When N on O's site in amorphous In-Ga-Zn oxide (In:Ga:Zn = 1:2:1) (at an O site originally bonded to Zn at 1.87 Å, Zn at 1.91 Å, In at 1.99 Å) is calculated with DFT (r2SCAN) (remark: a learned potential made the glass; not checked against measurements, and a related check on crystals missed; one site in one model; includes a lasting rearrangement of the glass), the (−/+) thermodynamic transition level above the valence band edge is 1.02 eV.
When MoH2Cp2 adsorbed on Si-terminated tetragonal MoSi2(112) precovered with 15.7 Si per nm² (1.65 nm² cell) is calculated with RPBE//rev-vdW-DF2 (remark: the same calculation in rev-vdW-DF2 missed its lab check on clean surfaces; the surface itself rearranges; the layer rearranges into a lower form than its reference; an adsorbed state may be short-lived; the search may have missed a lower arrangement of the layer; the layer is metastable), the binding energy to the surface (negative if bound) is -0.62 eV.